an O vacancy near the interface of amorphous Al2O3 on amorphous InGaZnO4, 2.4 Å into the amorphous InGaZnO4 from interface 1, total charge 0, reaction: the O vacancy + H2 → 2 H on its cations | HSE (remark: one path at one site in one model; the reactants have a lower arrangement; not checked against measurements) | initial-state energy relative to the isolated neutral site and gas-phase H₂ 1.11 eV
V_O near the SiO₂/Si₀.₅Ge₀.₅(001) interface, Si₀.₅Ge₀.₅ strained to Si, 0.9 Å into the Si0.5Ge0.5 from interface 1, total charge 0, reaction: Si-Si + H2 → Si-H + H-Si | HSE (remark: one path at one site in one model; the reactants have a lower arrangement; not checked against measurements) | initial-state energy relative to the isolated neutral site and gas-phase H₂ 0.18 eV
near-interface oxygen vacancy in a-SiO₂/a-InGaZnO₄, 6.4 Å into the amorphous InGaZnO4 from interface 1, total charge 0, reaction: the O vacancy + H2 → 2 H on its cations | r2SCAN+rVV10 (remark: one path at one site in one model; may include a change elsewhere in the stack; the reactants have a lower arrangement; not checked against measurements) | initial-state energy relative to the isolated neutral site and gas-phase H₂ 1.23 eV
near-interface oxygen vacancy in a-Al₂O₃/a-InGa₃Zn₂O₈, 4.9 Å into the amorphous InGa3Zn2O8 from interface 1, total charge 0, reaction: the O vacancy + H2 → 2 H on its cations | RPBE (remark: one path at one site in one model; not checked against measurements) | initial-state energy relative to the isolated neutral site and gas-phase H₂ 0.82 eV | ΔETS vs. neutral site + H₂(g) 1.83 eV | final-state energy relative to the isolated neutral site and gas-phase H₂ 0.76 eV
O vacancy near the interface of SiO₂ deposited on the polar faces of GaN, 3.0 Å into the amorphous SiO2 from interface 1, the Ga face, (0001), of GaN against SiO2, total charge 0, reaction: Si-Si + H2 → Si-H + H-Si | HISS (remark: one path at one site in one model; may include a change elsewhere in the stack; not checked against measurements) | initial-state energy relative to the isolated neutral site and gas-phase H₂ 0.07 eV | ΔETS vs. neutral site + H₂(g) 2.94 eV | final-state energy relative to the isolated neutral site and gas-phase H₂ -0.14 eV